Simulation summary

Crystal  Symmetry  Case  Method  Remark  Result
alpha-quartz GeO₂  -  O-site N complexed with O-site N, charge +1, spin 1/2, about C1 symmetry, nucleus: Ge with 3 O at 1.71 to 1.74 Å and 1 N at 1.92 Å, 2.72 Å from the atom with the most spin  r2SCAN on HSE06 geometries  -  ⁷³Ge quadrupolar coupling constant -34.6 MHz; net unpaired spin inside the atomic Voronoi polyhedron 0.001 electrons
c-BAs  -  Mo interstitial defect, electrically neutral  r2SCAN + T-matrix and Boltzmann transport  this method missed its lab check  phononic thermal conductivity at 300 K with 1 × 10¹⁷ defects per cubic centimeter 1380 W/(m K); lattice component of the thermal conductivity at 300 K with 1 × 10¹⁸ defects per cm³ 978 W/(m K); κph (T = 300 K, n_def = 1 × 10¹⁹ cm⁻³) 320 W/(m K); κ_latt(300 K) at a defect concentration of 1×10²⁰ cm⁻³ 87.0 W/(m K)
interstitial C near the interface of SiO2 on the polar faces of 4H-SiC (model 3)  -  4.9 Å into the amorphous SiO2 from interface 1, the Si face, (0001), of 4H-SiC against SiO2, bonded to 1 O + 1 Si at charge +2, bonded to 1 O + 2 Si at charge -1  HSE  one site in one model; a metastable level; includes a wider rearrangement of the stack; this method missed its lab check  thermodynamic transition level ε(+1/0) relative to the 4H-SiC valence band maximum 0.09 eV; +1/0 charge-transition level with respect to the 4H-SiC CBM, positive below it 3.04 eV; Fermi level above the amorphous SiO₂ VBM at which charge states +1 and 0 have equal formation energy 2.75 eV; energy from the +1/0 transition level up to the amorphous SiO₂ CBM 4.72 eV
Mo3Al  Pm-3n  free-standing 1.42 nm thick (100) film, 11 atomic layers, both faces Al/Mo-terminated  r²SCAN  -  separation of atomic planes 1 and 2 from the top after relaxation 1.021 Å; separation of atomic planes 2 and 3 from the top after relaxation 1.373 Å; separation of atomic planes 3 and 4 from the top after relaxation 1.189 Å
Hf(MeCp)(CH3) adsorbed on Si-terminated HfSi(210) (axes b < c < a)  -  -  rev-vdW-DF2  -  net atoms-in-molecules (AIM) charge of the adsorbate 0.27 e; work function change upon adsorption at one adsorbate per 1.07 nm² -0.84 eV; highest harmonic wavenumber of the adsorbate 3139 1/cm
acetylacetone (enol) adsorbed on bare zinc-blende ZnS(110)  -  0.82 intact molecules per nm²  ωB97M-V//r2SCAN+rVV10  the same calculation in r2SCAN+rVV10 missed its lab check  Ead (negative values indicate attraction to the surface) -1.14 eV
amorphous In-Ga-Zn-O (In:Ga:Zn = 1:3:6)  -  O atom (bonded to 1 In, 1 Ga and 1 Zn; 1.97 Å from the defect) at interstitial H (charge +1; as a hydroxyl; nearest metals Zn at 2.4 Å, Zn at 2.4 Å, Zn at 2.6 Å, Ga at 2.8 Å and Zn at 2.8 Å)  LAK on r2SCAN geometries  such values missed their lab check; a learned potential made the glass; includes a lasting rearrangement of the glass  C_Q(¹⁷O) 3.18 MHz
the reaction Al(C2H5)(Cp)* → Al(Cp)* + C2H5* on Al-terminated Ni2Al3(10-11)  -  -  RPBE//rev-vdW-DF2  an adsorbate's ring lies on the surface, and has nearly left its metal; the barrier may be far too high, as the path may not begin at the reactant's lowest pose  activation barrier relative to the adsorbed reactant 0.77 eV
clean Mo(110)  -  one impact of a neutral 75 eV Ar atom, normal impact, in-plane distance from the aim point 0.87 Å for outermost-layer Mo and 0.84 Å for Mo at depth 2.1 Å, sample at 0 K, depths referenced to the topmost host atom, negative outward  r2SCAN molecular dynamics  one trajectory, not a mean  increase in potential energy at t = 23.5 fs 16.20 eV; increase in potential energy at t = 41 fs 26.44 eV; increase in potential energy at t = 99.6 fs 40.36 eV; increase in potential energy at t = 159.3 fs 35.08 eV; increase in potential energy at t = 197.3 fs 29.50 eV; increase in potential energy at t = 237.6 fs 29.36 eV
an extra Ir atom in amorphous Al2SiO5  -  charge 0, mean over cells  DD-PBE0 on r2SCAN geometries  not checked against measurements; a learned potential made the glass  migration barrier over 10 Å from the lowest-energy site 2.12 eV
zincblende GaP  F4̄3m  Ga-site Cr, charge -2, spin 5/2, about Td symmetry, nucleus: Cr with 4 P at 2.40 Å, part of the defect and with the most spin  HSE  not checked against measurements  nuclear quadrupole coupling e²qQ/h of ⁵³Cr 0.00 MHz
hydroxylated α-Al₂O₃(0001) (15.3 bridging OH/nm²)  -  W atom (in C5O5W; bonded to 5 C, and to O of the surface) of the adsorbed product of the step W(CO)6 → W(CO)5* + CO, surface coverage 0.73 nm⁻²  r2SCAN ΔSCF on r2SCAN+rVV10 geometries  its lab check passed, but had no case like this; its calibration, in a metal, may not carry over; the product may have lower forms; less sure for a transition metal in a compound  W 4f7/2 core ionization energy (relative to the vacuum level of the surface with no adsorbate, calibrated using one experimental peak) 36.11 eV